{"compound": "CoRu2Sc3", "space_group": "C2/m, no. 12", "system": "Mo replacing Ru (Mo_Ru), substitution level 1/8", "method": "DFT-r2SCAN", "ΔE_sub [eV]": 2.26}
{"compound": "Ti3Mo13", "space_group": "Amm2", "system": "V substituting for Mo (site 6 of 7), 1 in 26", "method": "DFT-PBEsol", "ΔE_sub [eV]": -0.02}
{"compound": "Zn5S2Te3", "space_group": "I-4m2", "system": "Ga substituting for Zn (next to 4 S), 1 in 15", "method": "DFT-HSE06", "remark": "doubtful: it includes the strain energy of another functional's geometry", "ΔE_sub [eV]": 1.72}
{"compound": "tetragonal perovskite potassium niobate", "system": "Mo replacing Nb (Mo_Nb), substitution level 1/6", "method": "DFT-r2SCAN", "remark": "doubtful: it includes the strain energy of another functional's geometry", "ΔE_sub [eV]": 3.23}
{"compound": "ordered Ge3.5Si3.5C", "space_group": "P1, no. 1", "system": "B replacing C (B_C) (next to 4 Si), substitution level 1/4", "method": "DFT-PBEsol", "ΔE_sub [eV]": -1.09}
{"compound": "Hf4SeS", "space_group": "P-6m2", "system": "Cl substituting for S, 1 in 4", "method": "DFT-PBEsol", "ΔE_sub [eV]": 1.76}
{"compound": "ordered In0.6Ga0.4N", "space_group": "Imm2, no. 44", "system": "Sb replacing N (Sb_N) (site 3 of 3), substitution level 1/15", "method": "SCAN+rVV10", "remark": "doubtful: it includes the strain energy of another functional's geometry", "ΔE_sub [eV]": 3.86}
{"compound": "Ga₇Te₁₀", "space_group": "R32", "system": "substitutional gold impurity at the tellurium site (site 2 of 5), 1 out of 20", "method": "DFT (LDA)", "remark": "doubtful: it includes the strain energy of another functional's geometry", "ΔE_sub [eV]": 1.43}
{"compound": "ThBrCl", "space_group": "P21/m, no. 11", "system": "Se replacing Br (Se_Br), substitution level 1/8", "method": "rVV10", "ΔE_sub [eV]": 0.81}
{"compound": "SnIn3", "space_group": "P4/mmm, no. 123", "system": "Ge replacing Sn (Ge_Sn), substitution level 1/8", "method": "DFT-PBEsol", "ΔE_sub [eV]": 0.37}
{"compound": "MgCdZn2Te4", "space_group": "P3m1", "system": "Bi substituting for Te (next to 4 Zn), 1 in 16", "method": "DFT-r2SCAN", "ΔE_sub [eV]": 2.07}
{"compound": "Al2HgS4", "space_group": "I-4, no. 82", "system": "Cd replacing Al (Cd_Al) (site 1 of 2), substitution level 1/10", "method": "r2SCAN+D3(BJ)-ATM", "ΔE_sub [eV]": 3.17}
{"compound": "Ga5In3P2Sb6", "space_group": "Pmm2, no. 25", "system": "S replacing P (S_P) (next to 2 Ga and 2 In), substitution level 1/4", "method": "DFT-PBEsol", "ΔE_sub [eV]": -0.23}
{"compound": "Zn2AgZr", "space_group": "Fm-3m, no. 225", "system": "Mg replacing Zn (Mg_Zn), substitution level 1/16", "method": "DFT-HSE06", "ΔE_sub [eV]": 0.42}
{"compound": "NbTaCN", "space_group": "R-3m, no. 166", "system": "Bi replacing Nb (Bi_Nb), substitution level 1/8", "method": "PET-MAD-S 1.6 (machine-learned potential)", "ΔE_sub [eV]": 6.40}
{"compound": "Y5Te", "space_group": "P4/mmm, no. 123", "system": "Br replacing Te (Br_Te), substitution level 1/4", "method": "DFT (LDA)", "remark": "doubtful: it includes the strain energy of another functional's geometry", "ΔE_sub [eV]": 0.39}